First-principles data

When an In atom (neighbours O at 2.06, 2.11, 2.12, 2.22 and 2.51 Å; nearest metal Ga at 2.94 Å; 5.33 Å from the defect) at an O vacancy (charge +1; the missing O was bonded to 1 In, 1 Ga and 2 Zn; nearest metals Ga at 1.9 Å, Zn at 2.0 Å, In at 2.5 Å, Zn at 2.6 Å and Zn at 3.3 Å) in InGaZnO4 (amorphous) is calculated with HSE06 on r2SCAN geometries (remark: not checked against measurements; a learned potential made the glass; it may ionize in a larger cell; this method's Ga and In couplings were 30 to 70% too small in two measured radicals; the isotropic part lacks core polarization; this form is never the stable one in HSE06), the isotropic ¹¹⁵In hyperfine coupling is 135 MHz, the principal ¹¹⁵In hyperfine value (smallest in size) is 134 MHz, the principal ¹¹⁵In hyperfine value (middle in size) is 134 MHz and the principal ¹¹⁵In hyperfine value (largest in size) is 138 MHz. When an In atom (neighbours O at 2.08, 2.15, 2.23 and 2.43 Å; H at 2.02 Å; nearest metal Zn at 3.04 Å; 2.02 Å from the defect) at an O vacancy holding one H (charge 0; as H on metal; the missing O was bonded to 2 In and 1 Zn; nearest metals Zn at 1.8 Å, In at 2.1 Å, In at 2.3 Å, In at 3.4 Å and Zn at 3.4 Å) in amorphous In-Ga-Zn oxide (In:Ga:Zn = 2:1:3) is calculated with LAK on r2SCAN geometries (remark: not checked against measurements; a learned potential made the glass; it may ionize in a larger cell; the isotropic part lacks core polarization; this form is never the stable one in HSE06), the isotropic ¹¹⁵In hyperfine coupling is 1643 MHz, the principal ¹¹⁵In hyperfine value (smallest in size) is 1592 MHz, the principal ¹¹⁵In hyperfine value (middle in size) is 1594 MHz and the principal ¹¹⁵In hyperfine value (largest in size) is 1744 MHz. When an In atom (neighbours O at 2.06, 2.12, 2.15, 2.20 and 2.23 Å; nearest metal Ga at 2.99 Å; 4.3 Å from the defect) at an O vacancy (charge +1; the missing O was bonded to 2 In, 1 Ga and 1 Zn; nearest metals Zn at 2.1 Å, In at 2.2 Å, In at 2.3 Å, Ga at 2.5 Å and In at 3.3 Å) in amorphous mixed oxide of indium, gallium and zinc in the atomic proportions 1:2:1 is calculated with HSE06 on r2SCAN geometries (remark: not checked against measurements; a learned potential made the glass; this method's Ga and In couplings were 30 to 70% too small in two measured radicals; the isotropic part lacks core polarization; this form is never the stable one in HSE06), the isotropic ¹¹⁵In hyperfine coupling is 153 MHz, the principal ¹¹⁵In hyperfine value (smallest in size) is 151 MHz, the principal ¹¹⁵In hyperfine value (middle in size) is 152 MHz and the principal ¹¹⁵In hyperfine value (largest in size) is 157 MHz. We ran HSE06 on r2SCAN geometries on an In atom (neighbours O at 2.02, 2.10, 2.20, 2.21 and 2.26 Å; nearest metal Ga at 3.16 Å; 2.41 Å from the defect) at an O vacancy (charge +1; the missing O was bonded to 3 In and 1 Ga; nearest metals Ga at 1.9 Å, In at 2.1 Å, In at 2.4 Å, In at 2.5 Å and In at 3.7 Å) in amorphous ternary oxide containing indium and gallium in a mole ratio of 3 to 1 (remark: not checked against measurements; a learned potential made the glass; this method's Ga and In couplings were 30 to 70% too small in two measured radicals; the isotropic part lacks core polarization; this form is never the stable one in HSE06) and found that its isotropic ¹¹⁵In hyperfine coupling is 79.3 MHz, its principal ¹¹⁵In hyperfine value (smallest in size) is 74.2 MHz, its principal ¹¹⁵In hyperfine value (middle in size) is 75.9 MHz and its principal ¹¹⁵In hyperfine value (largest in size) is 87.8 MHz. We ran r2SCAN on an In atom (neighbours O at 2.04, 2.07, 2.11, 2.15 and 2.31 Å; nearest metal Ga at 3.03 Å; 5.08 Å from the defect) at an O vacancy (charge +1; the missing O was bonded to 2 In and 1 Ga; nearest metals In at 2.0 Å, In at 3.0 Å, Ga at 3.1 Å, Ga at 3.2 Å and Ga at 3.3 Å) in amorphous ternary oxide containing indium and gallium in a mole ratio of 1 to 1 (remark: not checked against measurements; a learned potential made the glass; this method's Ga and In couplings were 30 to 70% too small in two measured radicals; the isotropic part lacks core polarization; this form is never the stable one in HSE06) and found that its isotropic ¹¹⁵In hyperfine coupling is 134 MHz, its principal ¹¹⁵In hyperfine value (smallest in size) is 130 MHz, its principal ¹¹⁵In hyperfine value (middle in size) is 131 MHz and its principal ¹¹⁵In hyperfine value (largest in size) is 140 MHz. When an In atom (neighbours O at 2.06, 2.09, 2.13, 2.19 and 2.34 Å; nearest metal Zn at 3.13 Å; 4.54 Å from the defect) at an O vacancy (charge +1; the missing O was bonded to 2 In and 2 Zn; nearest metals Zn at 2.0 Å, Zn at 2.0 Å, In at 2.5 Å, In at 2.7 Å and Zn at 2.8 Å) in amorphous mixed oxide of indium, gallium and zinc in the atomic proportions 5:1:3 is calculated with HSE06 on r2SCAN geometries (remark: not checked against measurements; a learned potential made the glass; it may ionize in a larger cell; this method's Ga and In couplings were 30 to 70% too small in two measured radicals; the isotropic part lacks core polarization; this form is never the stable one in HSE06), the isotropic ¹¹⁵In hyperfine coupling is 117 MHz, the principal ¹¹⁵In hyperfine value (smallest in size) is 115 MHz, the principal ¹¹⁵In hyperfine value (middle in size) is 116 MHz and the principal ¹¹⁵In hyperfine value (largest in size) is 120 MHz. We ran LAK on r2SCAN geometries on an In atom (neighbours O at 2.15, 2.15, 2.20, 2.21, 2.28 and 2.32 Å; nearest metal Zn at 3.11 Å; 3.64 Å from the defect) at interstitial H (charge 0; as H on metal; nearest metals Zn at 1.7 Å, In at 2.1 Å, Zn at 2.4 Å, Zn at 2.9 Å and In at 3.0 Å) in amorphous ternary oxide containing indium and zinc in a mole ratio of 1 to 1 (remark: a learned potential made the glass; the structure isn't a minimum in HSE06; the isotropic part lacks core polarization; this form is never the stable one in HSE06) and found that its isotropic ¹¹⁵In hyperfine coupling is -36.5 MHz, its principal ¹¹⁵In hyperfine value (smallest in size) is -35.8 MHz, its principal ¹¹⁵In hyperfine value (middle in size) is -36.3 MHz and its principal ¹¹⁵In hyperfine value (largest in size) is -37.3 MHz. When an In atom (neighbours O at 2.07, 2.08, 2.14, 2.15 and 2.17 Å; nearest metal Zn at 2.94 Å; 4.42 Å from the defect) at an O vacancy (charge +1; the missing O was bonded to 1 In and 3 Zn; nearest metals Zn at 1.9 Å, Zn at 2.5 Å, In at 2.5 Å, Zn at 2.7 Å and Zn at 3.0 Å) in amorphous ternary oxide containing indium and zinc in a mole ratio of 1 to 2 is calculated with HSE06 on r2SCAN geometries (remark: not checked against measurements; a learned potential made the glass; this method's Ga and In couplings were 30 to 70% too small in two measured radicals; the isotropic part lacks core polarization; this form is never the stable one in HSE06), the isotropic ¹¹⁵In hyperfine coupling is -2.9 MHz, the principal ¹¹⁵In hyperfine value (smallest in size) is -0.5 MHz, the principal ¹¹⁵In hyperfine value (middle in size) is -3.9 MHz and the principal ¹¹⁵In hyperfine value (largest in size) is -4.2 MHz. We ran LAK on r2SCAN geometries on an In atom (neighbours O at 2.10, 2.11, 2.12, 2.14 and 2.15 Å; nearest metal Ga at 2.93 Å; 4.26 Å from the defect) at an O vacancy holding two H (charge +1; as two H on metals; the missing O was bonded to 1 In and 2 Ga; nearest metals Ga at 1.8 Å, In at 2.4 Å, In at 3.1 Å, Ga at 3.3 Å and Ga at 3.4 Å) in amorphous ternary oxide containing indium and gallium in a mole ratio of 1 to 2 (remark: a learned potential made the glass; the isotropic part lacks core polarization; this form is never the stable one in HSE06) and found that its isotropic ¹¹⁵In hyperfine coupling is 18.4 MHz, its principal ¹¹⁵In hyperfine value (smallest in size) is 16.7 MHz, its principal ¹¹⁵In hyperfine value (middle in size) is 16.9 MHz and its principal ¹¹⁵In hyperfine value (largest in size) is 21.6 MHz. We ran HSE06 on r2SCAN geometries on an In atom (neighbours O at 2.12, 2.12, 2.15, 2.17 and 2.24 Å; nearest metal In at 2.98 Å; 2.57 Å from the defect) at an O vacancy (charge +1; the missing O was bonded to 3 In and 1 Zn; nearest metals Zn at 2.0 Å, In at 2.1 Å, In at 2.6 Å, In at 3.1 Å and Zn at 3.6 Å) in amorphous mixed oxide of indium, gallium and zinc in the atomic proportions 4:2:3 (remark: not checked against measurements; a learned potential made the glass; it may ionize in a larger cell; this method's Ga and In couplings were 30 to 70% too small in two measured radicals; the isotropic part lacks core polarization; this form is never the stable one in HSE06) and found that its isotropic ¹¹⁵In hyperfine coupling is 297 MHz, its principal ¹¹⁵In hyperfine value (smallest in size) is 290 MHz, its principal ¹¹⁵In hyperfine value (middle in size) is 291 MHz and its principal ¹¹⁵In hyperfine value (largest in size) is 311 MHz. When an In atom (neighbours O at 2.03, 2.08, 2.09 and 2.11 Å; nearest metal Zn at 2.98 Å; 2.65 Å from the defect) at interstitial H (charge 0; as H on metal; nearest metals Zn at 1.7 Å, Zn at 1.9 Å, In at 2.1 Å, In at 2.7 Å and Zn at 3.1 Å) in amorphous ternary oxide containing indium and zinc in a mole ratio of 1 to 3 is calculated with r2SCAN (remark: a learned potential made the glass; the structure isn't a minimum in HSE06; this method's Ga and In couplings were 30 to 70% too small in two measured radicals; the isotropic part lacks core polarization; this form is never the stable one in HSE06), the isotropic ¹¹⁵In hyperfine coupling is -53.0 MHz, the principal ¹¹⁵In hyperfine value (smallest in size) is -51.7 MHz, the principal ¹¹⁵In hyperfine value (middle in size) is -53.1 MHz and the principal ¹¹⁵In hyperfine value (largest in size) is -54.3 MHz. When an In atom (neighbours O at 2.09, 2.13, 2.17, 2.18, 2.21 and 2.55 Å; nearest metal In at 3.13 Å; 5.32 Å from the defect) at an O vacancy (charge +1; the missing O was bonded to 4 In; nearest metals In at 2.1 Å, In at 2.2 Å, In at 2.5 Å, In at 2.6 Å and In at 3.6 Å) in amorphous mixed oxide of indium, gallium and zinc in the atomic proportions 3:1:1 is calculated with HSE06 on r2SCAN geometries (remark: not checked against measurements; a learned potential made the glass; the structure isn't a minimum in HSE06; this method's Ga and In couplings were 30 to 70% too small in two measured radicals; the isotropic part lacks core polarization; this form is never the stable one in HSE06), the isotropic ¹¹⁵In hyperfine coupling is 52.7 MHz, the principal ¹¹⁵In hyperfine value (smallest in size) is 51.1 MHz, the principal ¹¹⁵In hyperfine value (middle in size) is 51.3 MHz and the principal ¹¹⁵In hyperfine value (largest in size) is 55.6 MHz. When an In atom (neighbours O at 2.13, 2.16, 2.18 and 2.24 Å; nearest metal Zn at 3.23 Å; 1.96 Å from the defect) with the most spin in its sphere at an O vacancy (charge +1; the missing O was bonded to 2 In and 2 Zn; nearest metals Zn at 1.9 Å, In at 2.0 Å, In at 2.5 Å, Zn at 3.0 Å and Ga at 3.4 Å) in amorphous mixed oxide of indium, gallium and zinc in the atomic proportions 1:1:2 is calculated with LAK on r2SCAN geometries (remark: not checked against measurements; a learned potential made the glass; the isotropic part lacks core polarization; this form is never the stable one in HSE06), the isotropic ¹¹⁵In hyperfine coupling is 3046 MHz, the principal ¹¹⁵In hyperfine value (smallest in size) is 2959 MHz, the principal ¹¹⁵In hyperfine value (middle in size) is 2963 MHz and the principal ¹¹⁵In hyperfine value (largest in size) is 3216 MHz. We ran LAK on r2SCAN geometries on an In atom (neighbours O at 2.07, 2.08, 2.11, 2.16 and 2.24 Å; nearest metal Zn at 3.12 Å; 3.38 Å from the defect) at interstitial H (charge 0; as H on metal; nearest metals In at 1.9 Å, Ga at 2.5 Å, In at 3.0 Å, Zn at 3.2 Å and In at 3.3 Å) in amorphous In-Ga-Zn oxide (In:Ga:Zn = 2:1:1) (remark: a learned potential made the glass; the structure isn't a minimum in HSE06; the isotropic part lacks core polarization; this form is never the stable one in HSE06) and found that its isotropic ¹¹⁵In hyperfine coupling is -53.2 MHz, its principal ¹¹⁵In hyperfine value (smallest in size) is -52.6 MHz, its principal ¹¹⁵In hyperfine value (middle in size) is -53.1 MHz and its principal ¹¹⁵In hyperfine value (largest in size) is -53.9 MHz. We ran LAK on r2SCAN geometries on an In atom (neighbours O at 2.06, 2.08, 2.12, 2.14 and 2.32 Å; nearest metal In at 3.24 Å; 4.77 Å from the defect) at an O vacancy (charge +1; the missing O was bonded to 2 Ga and 1 Zn; nearest metals Ga at 1.7 Å, Ga at 1.7 Å, Zn at 2.6 Å, Ga at 3.3 Å and Zn at 3.5 Å) in amorphous mixed oxide of indium, gallium and zinc in the atomic proportions 1:3:2 (remark: not checked against measurements; a learned potential made the glass; the isotropic part lacks core polarization; this form is never the stable one in HSE06) and found that its isotropic ¹¹⁵In hyperfine coupling is 63.6 MHz, its principal ¹¹⁵In hyperfine value (smallest in size) is 60.3 MHz, its principal ¹¹⁵In hyperfine value (middle in size) is 60.5 MHz and its principal ¹¹⁵In hyperfine value (largest in size) is 69.9 MHz. We ran LAK on r2SCAN geometries on an In atom (neighbours O at 2.06, 2.12 and 2.12 Å; nearest metal In at 3.26 Å; 3.37 Å from the defect) with the most spin in its sphere at an O vacancy holding one H (charge 0; as H on metal; the missing O was bonded to 2 In and 1 Ga; nearest metals Ga at 1.9 Å, In at 2.2 Å, In at 2.3 Å, In at 3.4 Å and In at 3.5 Å) in amorphous ternary oxide containing indium and gallium in a mole ratio of 2 to 1 (remark: not checked against measurements; a learned potential made the glass; the isotropic part lacks core polarization; this form is never the stable one in HSE06) and found that its isotropic ¹¹⁵In hyperfine coupling is 5660 MHz, its principal ¹¹⁵In hyperfine value (smallest in size) is 5553 MHz, its principal ¹¹⁵In hyperfine value (middle in size) is 5558 MHz and its principal ¹¹⁵In hyperfine value (largest in size) is 5868 MHz.